Simulation summary

the reaction MoOBr3* → MoBr3* + O* on Mo(111) by RPBE//rev-vdW-DF2 (remark: this method puts whole depositions too far uphill) => reaction energy E_rxn, non-interacting separate adsorbates -1.37 eV
clean Ru(0001), reaction CHO2* + H2O → HCOOH + OH* at a full inhibitor layer of HCOOH (bound by HCOOH → CHO2* + ½ H2; 7.6 per nm²), 1.57 nm² supercell by r²SCAN+rVV10 (remark: this method missed its lab check on layers' densities and losses; other bonds change too) => reaction energy from the separated reactants to the adsorbed products -0.41 eV, reaction energy between isolated reactants and isolated products 0.88 eV, desorption energy of the gaseous by-product 1.29 eV
α-cristobalite SiO2(101) with 4.9 single silanols per nm², reaction O-Sn(NMe2)3* → O-SnH(NMe2)2* + MeN=CH2 (β-hydride elimination; following O-H* + Sn(NMe2)4 → O-Sn(NMe2)3* + HNMe2; the grafted Sn is bonded to one O of the surface), 1.63 nm² cell by RPBE//r²SCAN+rVV10 (remark: not checked against measurements) => best-site reaction energy, products separated 0.65 eV
Si(001)-(2×1):Cl surface, apart from the reacting sites, reaction SiH2(g) → SiH2* (addition to dangling bonds; the Si atom bridges the two sites) at the two atoms of one dimer (bare Ge and bare Ge), 2.36 nm² surface cell by ωB97M-V//r²SCAN+rVV10 with a CCSD(T) cluster correction (remark: not checked against measurements; a structure isn't fully relaxed) => energy of reaction, from isolated reactants to product -3.38 eV
CH2CHCH2_ads → CH2CHCH_ads + H_ads on silicon-terminated NiSi2(111) by RPBE//rev-vdW-DF2 (remark: not checked against measurements) => reaction energy E_rxn, non-interacting separate adsorbates 0.17 eV
elementary step hfac* + CH3CH2OH* → H(hfac)* + CH3CH2O* over Ir(111), Hhfac: hexafluoroacetylacetone (enol), hfac: hexafluoroacetylacetonate by r²SCAN+rVV10//rev-vdW-DF2 (remark: not checked against measurements) => reaction energy E_rxn, non-interacting separate adsorbates 0.05 eV
reaction of adsorbed Zn(C2H5) with adsorbed WF6 to form adsorbed Zn(C2H5)F and WF5 on W(110) by rev-vdW-DF2 (remark: this method puts whole depositions too far uphill; an adsorbed state has a lower form, perhaps behind a barrier; an adsorbate has partly split) => reaction energy E_rxn, non-interacting separate adsorbates -1.81 eV
clean Cu(111), reaction Ru(EtCp)2 → C14H17Ru* + H* (by C-H scission; Ru(EtCp)2 = bis(ethylcyclopentadienyl)ruthenium) at a full inhibitor layer of 1,3-dimethylimidazol-2-ylidene (bound by IMe → C5H7N2* + ½ H2; 3.4 per nm²), 1.48 nm² supercell by rev-vdW-DF2//r²SCAN+rVV10 (remark: not checked against measurements; the inhibitors move aside, over an unknown barrier) => reaction energy from the separated reactants to the adsorbed products 1.63 eV
SiHBr3_ads → SiHBr2_ads + Br_ads on silicon-terminated NbSi2(10-12) by rev-vdW-DF2 (remark: not checked against measurements) => reaction energy E_rxn, non-interacting separate adsorbates -1.35 eV
CH3C(CH2)CH2_ads → CH3C(CH)CH2_ads + H_ads on silicon-terminated Mo3Si(110) by optB88-vdW//rev-vdW-DF2 (remark: not checked against measurements) => reaction energy E_rxn, non-interacting separate adsorbates 0.35 eV
Ti(NH2)I(a) → Ti(NH2)(a) + I(a) on TiN(100)-N/Ti by r²SCAN+rVV10//rev-vdW-DF2 (remark: this method puts whole depositions too far uphill) => reaction energy E_rxn, non-interacting separate adsorbates 1.31 eV
a-Al2O3 (7.2 OH/nm²), reaction O-H* + GaCl3 → O-GaCl2* + HCl, 1.11 nm² supercell by rev-vdW-DF2//r²SCAN+rVV10 (remark: not checked against measurements; one patch of a glass that a learned potential made; other bonds change too; the slab has a lower form) => reaction energy from the separated reactants to the adsorbed products -0.91 eV, reaction energy between isolated reactants and isolated products -0.57 eV, desorption energy of the gaseous by-product 0.34 eV
NH2/OH/NH-terminated amorphous Si2N2O (1.7, 3.4 and 3.4 groups/nm², respectively), reaction C3H9OSi* + H* → C3H10OSi at a full inhibitor layer of (dimethylamino)trimethylsilane (bound by SiMe3(NMe2) + H* → SiC3H9* + C2H7N; 2.5 per nm²), 1.18 nm² supercell by optB88-vdW//r²SCAN+rVV10 (remark: r2SCAN+rVV10 missed its lab check on layers' densities and losses; its edge-sharing tetrahedra may be unusually reactive; one patch of a glass that a learned potential made; the slab has a lower form) => reaction energy to the separated products 3.94 eV
CCHCHCHC(a) → CHCHCHC(a) + C(a) on the rhodium (111) surface by RPBE//rev-vdW-DF2 (remark: not checked against measurements) => reaction energy E_rxn, non-interacting separate adsorbates 0.76 eV
reaction SiI2* → SiI* + I* on Si-terminated ZrSi2(021) (axes c < a < b) by optB88-vdW//rev-vdW-DF2 (remark: not checked against measurements) => reaction energy E_rxn, non-interacting separate adsorbates -1.00 eV
a-HfO2 (6.7 OH/nm²), reaction MoO2Cl2 → MoO2Cl* + Cl* at a full inhibitor layer of (dimethylamino)trimethylsilane (bound by SiMe3(NMe2) + H* → SiC3H9* + C2H7N; 2.5 per nm²), 1.19 nm² supercell by rev-vdW-DF2//r²SCAN+rVV10 (remark: not checked against measurements; in the adsorbed product the ligand only bridges to the surface; one patch of a glass that a learned potential made) => reaction energy from the separated reactants to the adsorbed products -0.12 eV
Si28B24N54C8H10 model of amorphous SiBCN with 8 at.% hydrogen, reaction Si-C + HBr → Si-Br + H-C of one molecule with one Si-C bond, at one 1.77 Å bond picked for a low product, with the attacked Si bonded to 2 N and 1 C, and the leaving C to 1 B and 2 Si at angles of 110° and 117° to the bond by r²SCAN+rVV10 (remark: this method missed its lab check on reaction energies; the glass is a bond-switching model; other bonds change too; this glass's gap and easiest reactions may be those of defects; the molecule splits at another bond first; the attacked bond doesn't fully break) => overall reaction energy from the free gas molecule and guest-free glass to the product (negative if downhill) -2.67 eV